Computed values

formula, system, method, remark, result
gas-phase ligand exchange MoHCp(CO)3 + AlH3 → MoH2(CO)3 + AlH2Cp, -, ωB97X-D3(BJ), -, "S(TS) − ΣS(isolated starting reactants) at 298 K and 1 bar for step 1 of 2 on the singlet path -151.8 J/(mol K); zero-point energy contribution to the transition-state enthalpy relative to the separated reactants (singlet pathway, step 1 of 2) 6.5 kJ mol⁻¹"
gas-phase ligand exchange Ni(CH2CHCH2)Cp + AlI3 → NiCpI + Al(CH2CHCH2)I2, -, ωB97X-D3(BJ), spin-contaminated, "S(TS) − ΣS(isolated starting reactants) at 298 K and 1 bar for step 1 of 2 on the singlet path -190.2 J/(mol K); zero-point energy contribution to the transition-state enthalpy relative to the separated reactants (singlet pathway, step 1 of 2) 1.9 kJ mol⁻¹"
bimolecular gas-phase exchange NbCl5 + AlH3 → NbHCl4 + AlH2Cl, -, ωB97X-D3(BJ), -, "S(TS) − ΣS(isolated starting reactants) at 298 K and 1 bar for step 2 of 2 on the singlet path -148.0 J/(mol K); zero-point energy contribution to the transition-state enthalpy relative to the separated reactants (singlet pathway, step 2 of 2) 13.0 kJ mol⁻¹"
gas-phase silylation Rh(C2H4)2Cp + SiH4 → Rh(C2H4)2(SiH3) + CpH, -, ωB97X-D3(BJ), -, "S(TS) − ΣS(isolated starting reactants) at 298 K and 1 bar for step 1 of 2 on the singlet path -149.4 J/(mol K); zero-point energy contribution to the transition-state enthalpy relative to the separated reactants (singlet pathway, step 1 of 2) 3.3 kJ mol⁻¹"
bimolecular gas-phase exchange WOCl4 + AlH(CH3)2 → WH(O)Cl3 + Al(CH3)2Cl, -, ωB97X-D3(BJ), -, "S(TS) − ΣS(isolated starting reactants) at 298 K and 1 bar for step 2 of 2 on the singlet path -178.1 J/(mol K); zero-point energy contribution to the transition-state enthalpy relative to the separated reactants (singlet pathway, step 2 of 2) 9.7 kJ mol⁻¹"
the gas-phase ligand exchange Rh(hfac)(CO)2 + Al(CH3)3 → Rh(CH3)(CO)2 + Al(hfac)(CH3)2, hfac: hexafluoroacetylacetonate, ωB97X-D3(BJ), -, "S(TS) − ΣS(isolated starting reactants) at 298 K and 1 bar for step 1 of 2 on the singlet path -191.6 J/(mol K); zero-point energy contribution to the transition-state enthalpy relative to the separated reactants (singlet pathway, step 1 of 2) 4.4 kJ mol⁻¹"
reaction Rh(CH2CHCH2)(CO)2(g) + SiH4(g) → Rh(SiH3)(CO)2(g) + CH3CHCH2(g), -, ωB97X-D3(BJ), -, "S(TS) − ΣS(isolated starting reactants) at 298 K and 1 bar for step 1 of 2 on the singlet path -141.7 J/(mol K); zero-point energy contribution to the transition-state enthalpy relative to the separated reactants (singlet pathway, step 1 of 2) 5.4 kJ mol⁻¹"
bimolecular gas-phase exchange BF3 + BCl3 → BClF2 + BCl2F, -, ωB97X-D3(BJ), -, "S(TS) − ΣS(isolated starting reactants) at 298 K and 1 bar for step 2 of 2 on the singlet path -160.1 J/(mol K); zero-point energy contribution to the transition-state enthalpy relative to the separated reactants (singlet pathway, step 2 of 2) 0.0 kJ mol⁻¹"
gas-phase oxidative addition MoCp(CO)(NO) + H2 → MoH2Cp(CO)(NO), -, ωB97X-D3(BJ) (ωB97X-V for some structures), -, "transition-state entropy at 298 K and 1 bar (relative to the separated reactants, quintet path, step 2 of 2) -87.2 J/(mol K); zero-point contribution to the transition-state enthalpy (relative to the separated reactants, quintet path, step 2 of 2) 0.5 kJ/mol"
gas-phase addition reaction of MoO2Br2 with NH3 giving Mo(NH2O)(OH)Br2, -, ωB97X-D3(BJ), -, "transition-state entropy at 298 K and 1 bar (relative to the separated reactants, triplet path, step 1 of 2) -123.3 J/(mol K); zero-point contribution to the transition-state enthalpy (relative to the separated reactants, triplet path, step 1 of 2) 6.4 kJ/mol"
gas-phase reaction C6H5NH2 + SiCl(OSiH3)3 → HCl + Si(OSiH3)3(NHC6H5), second reactant: a molecular model of a chloride; surface modeled: silica, ωB97X-D3(BJ), -, "S(TS) − ΣS(isolated starting reactants) at 298 K and 1 bar for step 2 of 2 on the singlet path -225.3 J/(mol K); zero-point energy contribution to the transition-state enthalpy relative to the separated reactants (singlet pathway, step 2 of 2) -5.3 kJ mol⁻¹"
gas-phase silylation Rh(acac)(cod) + Si2H6 → Rh(SiH3)(cod) + SiH3OC(CH3)(CHC(CH3)(O)), "acac: acetylacetonate, cod: 1,5-cyclooctadiene", ωB97X-D3(BJ), -, "S(TS) − ΣS(isolated starting reactants) at 298 K and 1 bar for step 2 of 2 on the singlet path -182.7 J/(mol K); zero-point energy contribution to the transition-state enthalpy relative to the separated reactants (singlet pathway, step 2 of 2) 8.0 kJ mol⁻¹"
gas-phase silylation Ir(acac)(CO)2 + SiH2Cl2 → Ir(SiHCl2)(CO)2 + Hacac, "Hacac: acetylacetone (enol), acac: acetylacetonate", ωB97X-D3(BJ), -, "S(TS) − ΣS(isolated starting reactants) at 298 K and 1 bar for step 2 of 2 on the singlet path -154.3 J/(mol K); zero-point energy contribution to the transition-state enthalpy relative to the separated reactants (singlet pathway, step 2 of 2) -5.3 kJ mol⁻¹"
bimolecular gas-phase exchange MoOF4 + Al(CH3)3 → MoO(CH3)F3 + Al(CH3)2F, -, ωB97X-D3(BJ), -, "S(TS) − ΣS(isolated starting reactants) at 298 K and 1 bar for step 2 of 2 on the singlet path -177.7 J/(mol K); zero-point energy contribution to the transition-state enthalpy relative to the separated reactants (singlet pathway, step 2 of 2) 7.7 kJ mol⁻¹"
gas-phase oxygen transfer CoCp(CO) + N2O → CoOCp(CO) + N2, -, ωB97X-D3(BJ), -, "transition-state entropy at 298 K and 1 bar (relative to the separated reactants, triplet path, step 1 of 2) -154.5 J/(mol K); zero-point contribution to the transition-state enthalpy (relative to the separated reactants, triplet path, step 1 of 2) -1.2 kJ/mol"
gas-phase silylation Pt(CH3)2(cod) + SiH4 → Pt(SiH3)(CH3)(cod) + CH4, "cod: 1,5-cyclooctadiene", ωB97X-D3(BJ), -, "S(TS) − ΣS(isolated starting reactants) at 298 K and 1 bar for step 1 of 2 on the singlet path -160.1 J/(mol K); zero-point energy contribution to the transition-state enthalpy relative to the separated reactants (singlet pathway, step 1 of 2) 9.9 kJ mol⁻¹"
vapor-phase conversion of RuH2(PF3)3 into RuH4(PF3)3 via H2 oxidative addition, -, ωB97X-D3(BJ), -, "S(TS) − ΣS(isolated starting reactants) at 298 K and 1 bar for step 2 of 2 on the singlet path -129.8 J/(mol K); zero-point energy contribution to the transition-state enthalpy relative to the separated reactants (singlet pathway, step 2 of 2) 11.0 kJ mol⁻¹"
the gas-phase ligand exchange Ir(acac)(CO)2 + BCl3 → IrCl(CO)2 + BCl2OC(CH3)(CHC(CH3)(O)), acac: acetylacetonate, ωB97X-D3(BJ), -, "S(TS) − ΣS(isolated starting reactants) at 298 K and 1 bar for step 2 of 2 on the singlet path -168.7 J/(mol K); zero-point energy contribution to the transition-state enthalpy relative to the separated reactants (singlet pathway, step 2 of 2) 2.1 kJ mol⁻¹"
the gas-phase ligand exchange Mo(N(CH3)2)4 + BH3 → MoH(N(CH3)2)3 + BH2N(CH3)2, -, ωB97X-D3(BJ), -, "transition-state entropy at 298 K and 1 bar (relative to the separated reactants, triplet path, step 2 of 2) -139.2 J/(mol K); zero-point contribution to the transition-state enthalpy (relative to the separated reactants, triplet path, step 2 of 2) 16.4 kJ/mol"